Within r²SCAN+rVV10, B3N2As (R32) ((0001) biaxial strain, ε∥ = -2.25%, ε⊥ = 0) is found to have an energy relative to the unstrained cell of 17.12 meV/atom and a mean in-plane stress, positive in tension of -9.708 GPa. Within SevenNet-0 (machine-learned potential), Na2AlH5 (P4/mmm) ((110) biaxial strain, ε∥ = +3.6%, ε⊥ = 0) is found to have an energy relative to the unstrained cell of 5.880 meV/atom and a mean in-plane stress, positive in tension of 2.087 GPa. Within PET-MAD-S 1.6 (machine-learned potential), TiNb3Ga4 (Pmm2) (ε_biax = +3% in the (001) plane) is found to have an energy relative to the unstrained cell of 24.35 meV/atom and a mean in-plane stress, positive in tension of 7.598 GPa. Within MACE-MPA-0 (machine-learned potential), ordered Ga0.2Al0.8As0.8Sb0.2 (Imm2) (ε_biax = +1.5% in the (001) plane) is found to have an energy relative to the unstrained cell of 2.716 meV/atom and a mean in-plane stress, positive in tension of 1.157 GPa. Within PET-OMAD-S+D3(BJ) (machine-learned potential), aluminum selenide (Pna2_1) (uniaxially strained by -0.8% along [100]) is found to have an energy relative to the unstrained cell of 0.406 meV/atom and a uniaxial stress, positive in tension of -0.759 GPa. ordered Ge0.5Sn0.5Te (P4/mmm) (+1.5% [001]/[110] shear strain) was studied in GGA-PBEsol, where its energy relative to the unstrained cell equals 0.414 meV/atom and its shear stress equals 0.330 GPa. hexagonal WO3 (P6/mmm) (+1% biaxial strain in the (11-20) plane) was studied in LDA, where its energy relative to the unstrained cell equals 4.893 meV/atom and its mean in-plane stress, positive in tension equals 5.244 GPa. Within PET-OMat-S (machine-learned potential), L12 PdCu3 (uniaxial [110] strain of +1.5%, laterally clamped) is found to have an energy relative to the unstrained cell of 2.134 meV/atom and a uniaxial stress, positive in tension of 3.455 GPa. Ga4TiO8 (C2/m) (+4.5% [001]/[010] shear strain) was studied in PET-OMat-S (machine-learned potential), where its energy relative to the unstrained cell equals 5.470 meV/atom and its shear stress equals 3.331 GPa. Within rigid-ion Morse (force field), ordered Mg0.5Zn0.5O (Cm) (ε_biax = -0.8% in the (001) plane) is found to have an energy relative to the unstrained cell of 0.746 meV/atom and a mean in-plane stress, positive in tension of -1.262 GPa. Within rev-vdW-DF2, Sb4Se3 (R-3m) (-1.5% biaxial strain in the (0001) plane) is found to have an energy relative to the unstrained cell of 3.129 meV/atom and a mean in-plane stress, positive in tension of -1.173 GPa. CoNi5 (P4/mmm) (ε_biax = +1% in the (001) plane) was studied in MEAM (force field), where its energy relative to the unstrained cell equals 1.657 meV/atom and its mean in-plane stress, positive in tension equals 2.402 GPa. Within PET-OMat-S+D3(BJ) (machine-learned potential), C18H4Cl4As4S4 (P-1) (-1.5% uniaxial strain along [001]) is found to have an energy relative to the unstrained cell of 0.328 meV/atom and a uniaxial stress, positive in tension of -0.446 GPa. Within r²SCAN, In7PAs4Sb2 (R3m) (ε_biax = +1.5% in the (10-10) plane) is found to have an energy relative to the unstrained cell of 3.873 meV/atom and a mean in-plane stress, positive in tension of 1.415 GPa. Within r²SCAN+D3(BJ), Pt5S8Se2 (P-3m1) (+1% uniaxial strain along [1-100]) is found to have an energy relative to the unstrained cell of 0.945 meV/atom and a uniaxial stress, positive in tension of 1.579 GPa. In2Al4P5Sb (P3m1) (ε_biax = +1% in the (10-10) plane) was studied in r²SCAN, where its energy relative to the unstrained cell equals 2.184 meV/atom and its mean in-plane stress, positive in tension equals 1.484 GPa. Within PET-MAD-S 1.6 (machine-learned potential), Hf3GeN (Cmcm) (ε_biax = -0.8% in the (100) plane) is found to have an energy relative to the unstrained cell of 2.095 meV/atom and a mean in-plane stress, positive in tension of -2.699 GPa. Within GGA-PBEsol, InGa2 (I4/mmm) (ε_biax = +2% in the (001) plane) (remark: doubtful: the k-mesh, or the interpolation on it, may be too coarse) is found to have an energy relative to the unstrained cell of 4.295 meV/atom and a mean in-plane stress, positive in tension of 1.376 GPa. PdCu8 (I4/mmm) (+1.2% uniaxial strain along [001]) was studied in GFN1-xTB (tight binding), where its energy relative to the unstrained cell equals 0.202 meV/atom and its uniaxial stress, positive in tension equals 0.443 GPa. Within MACE-MPA-0+D3(BJ) (machine-learned potential), SrBi2O4 (C2/m) (-3% biaxial strain in the (100) plane, other dimensions held) is found to have an energy relative to the unstrained cell of 11.10 meV/atom and a mean in-plane stress, positive in tension of -3.370 GPa. Within PET-MAD-S 1.6+D3(BJ) (machine-learned potential), carbon dioxide-III (Cmce) (ε_biax = +0.75% in the (010) plane) is found to have an energy relative to the unstrained cell of 0.098 meV/atom and a mean in-plane stress, positive in tension of 0.122 GPa. Cu4AgAl5 (P4/mmm) (uniaxially strained by -1.2% along [110]) was studied in GGA-PBEsol (remark: doubtful: the k-mesh, or the interpolation on it, may be too coarse), where its energy relative to the unstrained cell equals 1.004 meV/atom and its uniaxial stress, positive in tension equals -1.526 GPa. Within MACE-MPA-0+D3(BJ) (machine-learned potential), zirconium disulfide (P6_3mc) (ε_biax = -1% in the (0001) plane) is found to have an energy relative to the unstrained cell of 2.479 meV/atom and a mean in-plane stress, positive in tension of -1.811 GPa. Within MACE-MPA-0 (machine-learned potential), LuNi4Ga2Al (R-3m) (ε_biax = +1% in the (10-10) plane) is found to have an energy relative to the unstrained cell of 0.931 meV/atom and a mean in-plane stress, positive in tension of 1.100 GPa. BaAg2GeS3Se (P2_1) (ε_biax = -2% in the (100) plane) was studied in GGA-PBEsol, where its energy relative to the unstrained cell equals 3.754 meV/atom and its mean in-plane stress, positive in tension equals -1.206 GPa. Ti2PtNiSi2 (R3m) (+2.4% uniaxial strain along [11-20], other dimensions held) was studied in PET-OMat-S+D3(BJ) (machine-learned potential), where its energy relative to the unstrained cell equals 7.448 meV/atom and its uniaxial stress, positive in tension equals 6.496 GPa. Ta2MoO8 (Cmm2) (+4.5% [010]/[001] shear strain) was studied in PET-OMat-S (machine-learned potential) (remark: doubtful: the cells may differ in a second way, such as a distortion that only some of them made, so their differences needn't come from the stated change), where its energy relative to the unstrained cell equals 4.380 meV/atom. MgMoF6 (P-31c) (ε_biax = -0.8% in the (0001) plane) was studied in CHGNet 0.3.0 (machine-learned potential), where its energy relative to the unstrained cell equals 0.272 meV/atom and its mean in-plane stress, positive in tension equals -0.413 GPa. Within GGA-PBEsol, Pd7Al (I4/mmm) (ε_biax = -1.6% in the (001) plane) (remark: doubtful) is found to have an energy relative to the unstrained cell of 4.161 meV/atom. Within r²SCAN+D3(BJ), 2H-tungsten disulfide (+2.4% [1-100]/[0001] shear strain) is found to have an energy relative to the unstrained cell of 0.539 meV/atom and a shear stress of 0.393 GPa. Within r²SCAN, lithium hexafluorostannate (P321) (ε_biax = +2% in the (10-10) plane) is found to have an energy relative to the unstrained cell of 2.060 meV/atom and a mean in-plane stress, positive in tension of 1.396 GPa. Within r²SCAN, HgInAsSe (R3m) (+1.12% [1-100]/[11-20] shear strain) is found to have an energy relative to the unstrained cell of 0.246 meV/atom and a shear stress of 0.258 GPa.